| Crystal | Case | Method | Remark | Initial-state O 1s binding-energy shift (relative to its element's mean in the defect-free film) [eV] | Initial-state O 1s binding-energy shift (relative to the same atom without the defect) [eV] |
|---|---|---|---|---|---|
| amorphous 1:2:1 indium-gallium-zinc oxide | O atom (bonded to 2 In and 1 Ga; 3.04 Å from the defect) at interstitial H (charge +1; as a hydroxyl; nearest metals Ga at 2.4 Å, In at 2.6 Å, In at 2.7 Å, In at 2.9 Å and In at 3.0 Å) | DFT-r2SCAN | not checked against measurements; a learned potential made the glass; without the cell's charged background, about 0.2 eV higher per unit of positive charge; with the core hole its sign may differ | -0.46 | -0.09 |
| non-crystalline InGaZnO4 | O atom (bonded to 2 In and 1 Ga; 1.93 Å from the defect) at interstitial H (charge -1; as a hydroxyl; nearest metals In at 2.6 Å, Zn at 2.6 Å, Ga at 2.7 Å, Ga at 2.8 Å and In at 3.0 Å) | DFT-r2SCAN | not checked against measurements; a learned potential made the glass; metals trap two of the electrons, and in HSE06 such forms are almost never as stable as charge +1; includes a lasting rearrangement of the glass; without the cell's charged background, about 0.2 eV higher per unit of positive charge; with the core hole its sign may differ | -0.20 | -0.12 |
| amorphous ternary oxide containing indium and zinc in a mole ratio of 1 to 2 | O atom (bonded to 3 In; to 3 In and 1 Zn without the defect; 2.77 Å from the defect) at an O vacancy holding one H (charge +1; as H on metal; the missing O was bonded to 1 In and 3 Zn; nearest metals Zn at 1.6 Å, Zn at 2.3 Å, In at 2.3 Å, Zn at 2.9 Å and Zn at 3.6 Å) | DFT-r2SCAN | not checked against measurements; a learned potential made the glass; includes a lasting rearrangement of the glass; without the cell's charged background, about 0.2 eV higher per unit of positive charge; with the core hole its sign may differ | -0.03 | -0.14 |
| amorphous ternary oxide containing indium and zinc in a mole ratio of 1 to 3 | O atom (bonded to 2 In and 2 Zn; 3.24 Å from the defect) at an O vacancy holding one H (charge +1; as H on metal; the missing O was bonded to 1 In and 3 Zn; nearest metals In at 1.9 Å, Zn at 2.0 Å, Zn at 2.0 Å, Zn at 2.3 Å and Zn at 3.4 Å) | DFT-r2SCAN | not checked against measurements; a learned potential made the glass; includes a lasting rearrangement of the glass; without the cell's charged background, about 0.2 eV higher per unit of positive charge; with the core hole its sign may differ | 0.10 | 0.04 |